Computed values

The (110) surface of Ti2RuNiSb2 (I-42d) (6.3 Å film) was studied in DFT-r2SCAN, where its VBM depth below vacuum equals 4.19 eV.
A B_Ga center (site 2 of 2) in hexagonal gallium(III) sulfide (P61, no. 169) (1 in 12) was studied in MS0 (remark: doubtful: it includes the strain energy of another functional's geometry), where its substitutional energy equals 1.12 eV.
A (100) slab of NiRhSrSb2 (P4/nmm, no. 129) (6.7 Å film) was studied in MACE-MPA-0 (machine-learned potential), where its γ_surf equals 0.73 J m-2.
A B_C center (site 1 of 4) in TiHf7C8 (P4/mmm, no. 123) (1 in 16) was studied in DFT-HSE06, where its substitutional energy equals 1.47 eV.
Within DFT-r2SCAN, Ga12Te3Se3S4 (P2/m, no. 10) (remark: doubtful: it includes the strain energy of another functional's geometry) is found to have a ΔE_f of -0.28 eV per atom.
AlIn7P7As (Pm, no. 6) was studied in DFT-HSE06, where its calculated max. energy gap near E_F equals 1.415 eV and its calculated energy gap between occupied and unoccupied states equals 1.415 eV.
Within DFT-r2SCAN, a (10-10) film of Cs2LaAgI6 (about 7 Å thick, with Cl for the outermost I) is found to have a calculated smallest valence-to-conduction band gap at the same k-point of 3.325 eV.
A Zn_Hg^× center (site 1 of 2) in Zn2Hg2MgTe5 (Cm, no. 8) (30-atom cell) was studied in TASK, where its calculated max. energy gap near E_F equals 1.238 eV and its calculated energy gap between occupied and unoccupied states equals 1.238 eV.